Simulation summary

- Al3Rh4Sc in No. 123: r2SCAN unscreened intraband plasma energy 4.02 eV, smallest eigenvalue of the unscreened plasma frequency tensor 3.93 eV, position of the lowest plasmon resonance 19.22 eV, total solar absorptance of an opaque surface 49 %, visible light transmittance of a 10 nm film 26 %, bandwidth of hyperbolic dispersion 0.00 eV
- Ca5LaZn6 in Cmmm: r2SCAN unscreened intraband plasma energy 3.88 eV, smallest eigenvalue of the unscreened plasma frequency tensor 3.77 eV, position of the lowest plasmon resonance 11.55 eV, LSPR quality factor −ε′/ε″ (λ = 633 nm) 0.46, total solar absorptance of an opaque surface 33 %, visible light transmittance of a 10 nm film 35 %
- AlNiBa in No. 198: r2SCAN unscreened intraband plasma energy 2.75 eV, position of the lowest plasmon resonance 10.46 eV, LSPR quality factor −ε′/ε″ (λ = 633 nm) 0.11, total solar absorptance of an opaque surface 48 %, visible light transmittance of a 10 nm film 28 %, mean imaginary dielectric constant ε₂ due to interband transitions at wavelengths of 800 to 2500 nm 20
- V3AlH3 in Pm-3n: r2SCAN unscreened intraband plasma energy 3.97 eV, position of the lowest plasmon resonance 19.96 eV, total solar absorptance of an opaque surface 41 %, visible light transmittance of a 10 nm film 14 %, mean imaginary dielectric constant ε₂ due to interband transitions at wavelengths of 800 to 2500 nm 27